Simulation summary

| Crystal | Symmetry | Functional | Result |
|---|---|---|---|
| tetragonal MgPt₃Zn₂ | P4/mmm | DFT (r2SCAN) | quadrupole coupling size (Zn) 5.88 MHz; highest NQR line (Zn) 1.76 MHz |
| orthorhombic Sc₅Rh₆Ga | Immm | DFT (r2SCAN) | formation energy -1.04 eV/atom |